First-principles data

With r2SCAN+rVV10 and r2SCAN, we obtain for ZrSiTe4 in Cmc21 a stiffness coefficient c11 of 94.2 GPa, a stiffness coefficient c12 of 13.9 GPa, a stiffness coefficient c13 of 14.3 GPa, a stiffness coefficient c22 of 32.0 GPa, a stiffness coefficient c23 of 16.3 GPa and a stiffness coefficient c33 of 80.0 GPa. Calculations on Li2CaHfF8 in I-4 with r2SCAN meta-GGA yield a stiffness coefficient c11 of 128 GPa, a stiffness coefficient c12 of 53.1 GPa, a stiffness coefficient c13 of 59.6 GPa, a stiffness coefficient c33 of 153 GPa, a stiffness coefficient c44 of 37.4 GPa and a stiffness coefficient c66 of 21.7 GPa. With r2SCAN+rVV10 and r2SCAN, we obtain for ZnGaAlTe4 in I-4 a stiffness coefficient c16 of 0.2 GPa. With r2SCAN+U and HSE06, we obtain for Cr4OF11 in P2 a stiffness coefficient c44 of 31.2 GPa, a stiffness coefficient c55 of 33.6 GPa, a stiffness coefficient c66 of 102 GPa, a stiffness coefficient c15 of -14.1 GPa, a stiffness coefficient c25 of -10.8 GPa and a stiffness coefficient c35 of -21.7 GPa. With r2SCAN meta-GGA, we obtain for Nb2Ba4TeO12 in R3m a stiffness coefficient c11 of 218 GPa, a stiffness coefficient c12 of 75.3 GPa, a stiffness coefficient c13 of 60.3 GPa, a stiffness coefficient c33 of 166 GPa, a stiffness coefficient c44 of 47.3 GPa and a stiffness coefficient c14 of 18.2 GPa. With r2SCAN meta-GGA, we obtain for ordered Ga0.25Al0.75As in P-43m a stiffness coefficient c11 of 117 GPa, a stiffness coefficient c12 of 54.3 GPa and a stiffness coefficient c44 of 58.5 GPa. With r2SCAN meta-GGA, we obtain for Ga2Zn2O5 in R3m a stiffness coefficient c11 of 261 GPa, a stiffness coefficient c12 of 181 GPa, a stiffness coefficient c13 of 117 GPa, a stiffness coefficient c33 of 312 GPa, a stiffness coefficient c44 of 51.1 GPa and a stiffness coefficient c14 of 6.4 GPa. With r2SCAN meta-GGA, we obtain for Bi4La2O9 in C2 a stiffness coefficient c11 of 121 GPa, a stiffness coefficient c12 of 49.8 GPa, a stiffness coefficient c13 of 58.6 GPa, a stiffness coefficient c22 of 118 GPa, a stiffness coefficient c23 of 70.1 GPa and a stiffness coefficient c33 of 140 GPa. Calculations on NbRhNiO6 in P42nm with r2SCAN+U and HSE06 yield a stiffness coefficient c11 of 242 GPa, a stiffness coefficient c12 of 171 GPa, a stiffness coefficient c13 of 154 GPa, a stiffness coefficient c33 of 347 GPa, a stiffness coefficient c44 of 96.5 GPa and a stiffness coefficient c66 of 185 GPa. Calculations on BaGaSnH in P3m1 with r2SCAN meta-GGA yield a stiffness coefficient c11 of 107 GPa, a stiffness coefficient c12 of 21.4 GPa, a stiffness coefficient c13 of 20.3 GPa, a stiffness coefficient c33 of 55.1 GPa, a stiffness coefficient c44 of 32.6 GPa and a stiffness coefficient c14 of -14.2 GPa. Calculations on NbNaS6 in Cc with r2SCAN meta-GGA yield a stiffness coefficient c11 of 28.3 GPa, a stiffness coefficient c12 of 16.5 GPa, a stiffness coefficient c13 of 18.2 GPa, a stiffness coefficient c22 of 30.3 GPa, a stiffness coefficient c23 of 13.8 GPa and a stiffness coefficient c33 of 69.9 GPa. Calculations on FeSi-type RuSi in P213 with r2SCAN meta-GGA yield a stiffness coefficient c11 of 325 GPa, a stiffness coefficient c12 of 172 GPa and a stiffness coefficient c44 of 148 GPa. Calculations on Ba2ScGaS5 in Cmc21 with r2SCAN+rVV10 and r2SCAN yield a stiffness coefficient c11 of 108 GPa, a stiffness coefficient c12 of 29.2 GPa, a stiffness coefficient c13 of 35.2 GPa, a stiffness coefficient c22 of 66.0 GPa, a stiffness coefficient c23 of 39.6 GPa and a stiffness coefficient c33 of 71.0 GPa. Calculations on HfMgSr2S5 in Cmc21 with r2SCAN meta-GGA yield a stiffness coefficient c11 of 113 GPa, a stiffness coefficient c12 of 23.0 GPa, a stiffness coefficient c13 of 24.6 GPa, a stiffness coefficient c22 of 69.4 GPa, a stiffness coefficient c23 of 28.7 GPa and a stiffness coefficient c33 of 49.9 GPa. With r2SCAN meta-GGA, we obtain for RuSeS in Pmn21 a stiffness coefficient c11 of 274 GPa, a stiffness coefficient c12 of 125 GPa, a stiffness coefficient c13 of 63.3 GPa, a stiffness coefficient c22 of 250 GPa, a stiffness coefficient c23 of 63.9 GPa and a stiffness coefficient c33 of 367 GPa. Calculations on In5AgSe4S4 in P-42m with r2SCAN+rVV10 and r2SCAN yield a stiffness coefficient c11 of 50.3 GPa, a stiffness coefficient c12 of 35.6 GPa, a stiffness coefficient c13 of 26.0 GPa, a stiffness coefficient c33 of 39.9 GPa, a stiffness coefficient c44 of 18.4 GPa and a stiffness coefficient c66 of 28.7 GPa.